Calculated properties

r2SCAN gives Ag3In5 (P63/mcm) an energy of formation of 0.0 eV per atom.
r2SCAN predicts that LaMg7Ni5 (Imm2) has an energy of formation of -0.1 eV per atom.
r2SCAN gives LaIrAl3 (I4mm) an energy of formation of -0.7 eV per atom.
r2SCAN+U predicts that orthorhombic MgNpO4 (Cmmm) has an energy of formation of -3.0 eV per atom.